DFT results

transition-state theory on ωB97M-V//r²SCAN+rVV10 with a CCSD(T) cluster correction run on α-cristobalite SiO2(101) with 2.4 OSiMe3 and 2.4 OH per nm², etch step (*O)Si(CH3)3 + FNO(g) → (*O)SiF(CH3)2 + CH3(NO)(g) (FNO replacing CH3), 1.63 nm² cell (remark: r2SCAN+rVV10 missed its lab check on barriers; a lower path may exist) finished: log10 r (r in s⁻¹ per free site) from the gas phase at 1 Torr, 25 °C = -22.9, log10 r (r in s⁻¹ per free site) from the gas phase at 1 Torr, 250 °C = -12.9, log10 r (r in s⁻¹ per free site) from the gas phase at 1 Torr, 600 °C = -7.4, log10 of the surface reaction rate constant in s⁻¹ at 25 °C, from the adsorbed state = -14.5
RPBE//rev-vdW-DF2 run on H adatom overlayer on Mo(110), 1.12 nm² cell (remark: at best metastable in rev-vdW-DF2) finished: ΔEf per adsorbate at 22.3 nm^-2 vs. H₂(g), mean = -0.30 eV, ΔEf per adsorbate at 23.2 nm^-2 vs. H₂(g), mean = -0.26 eV